Simulation summary

Within r2SCAN+SOC, orthorhombic WTa$_2$Mo$_3$ (Cmm2) is found to have an electronic density of states near the Fermi level (within about 0.2 eV) of 0.528 states/eV per atom. Ru2ZnAl3 (Cmmm) (on the lattice of Ru2AuAl3) was studied in r2SCAN-L, where its electronic density of states near the Fermi level (within about 0.2 eV) equals 0.375 states/eV per atom. Within DFT-LDA, NbRh (P4/mmm) is found to have an electronic density of states near the Fermi level (within about 0.2 eV) of 0.831 states/eV per atom and a mean Fermi velocity ⟨v$_F$⟩ of 5.997 10⁵ m/s. tetragonal NiCuIn$_4$ (P4/mmm) (on the lattice of NiAuIn4) was studied in WC, where its electronic density of states near the Fermi level (within about 0.2 eV) equals 0.399 states/eV per atom.